First-principles data

When acetic acid adsorbed on bare Ni(100) (coverage 1.04 per nm², intact) is calculated with rev-vdW-DF2, the length of the shortest adsorbate-to-surface C-Ni bond is 1.98 angstrom.